Calculations on the etch step (*O)SiCl3 + Cl2(g) → *OCl + SiCl4(g) (Cl2 breaking the last Si-O back bond; once the site has reacted with 2 HCl) on α-cristobalite SiO2(101) slab terminated by 4.9 single Si–OH groups per nm² of surface (in-plane cell area of 1.63 nm²) with r²SCAN+rVV10 yield a zero-point energy term ΔZPE in the reaction barrier from the adsorbed state of -0.01 eV, a ZPE correction to the transition-state energy relative to the separated reactants of 0.00 eV, a zero-point vibrational energy (ZPVE) correction to the pre-reaction adsorption energy of 0.01 eV and a ΔE_ZPE (separated reactants → separated products) of -0.01 eV.